Sr2MnFeO6 in Fm-3m was studied in r2SCAN+U, harmonic, where its softest zone-centre optic mode frequency (r²SCAN+U, negative when imaginary) equals 95 cm-1, its highest Γ-point phonon frequency without LO-TO splitting (r2SCAN+U) equals 609 cm-1, its minimum phonon frequency over cell-doubling q-points calculated with r2SCAN+U (negative values indicate imaginary modes) equals 105 cm-1, its largest imaginary phonon frequency (r2SCAN+U, reported as negative, 0 if none) equals 0 cm-1, its maximum phonon frequency (r2SCAN+U) equals 633 cm-1 and its centroid of the r2SCAN+U phonon DOS equals 288 cm-1.